Simulation summary

Formula & Space group & System & Theory & Result \\
\hline
Ag1 Ge1 Te2 & C2/m & - & r2SCAN+rVV10 & volumetric mass density 6.18 g/cm3; atomisation energy per atom 3.14 eV/atom; DOS at the Fermi level 0.128 per eV per atom \\
O6 Si1 V2 & P1 & - & r2SCAN+U & atomic volume 11 Å3/atom \\
Au2 Te4 W1 & I$\bar{4}$2m & - & r2SCAN+rVV10 & magnetic moment per atom 0.0 μB/atom \\
Ti4CO4 & C2/m & - & derived from r2SCAN and from the RPA on formation and cohesion (on r2SCAN's orbitals) & absolute difference between the RPA and DFT formation energies 0.10 eV/atom \\
Li1 Mg1 Nb1 O4 & P4$_1$22 & - & DFT-r2SCAN & bulk modulus B 117 GPa \\
Co4 Ga3 & I4/mmm & double counting: fixed, bands: pbesol, kelvin: 600 & PBEsol+DMFT at 600 K with a fixed double counting & magnetic-ion share of the DMFT DOS at the gap edge where that share is smaller (0 if gapless or if a wide band sets the gap) 0.00 % \\
Cu1 Ga1 Ti6 & P4/mmm & - & DFT-r2SCAN & enthalpy of formation -0.1 eV/atom \\
B2 O6 Sc1 Y1 & P$\bar{1}$ & - & DFT-r2SCAN & atomic volume 10 Å3/atom \\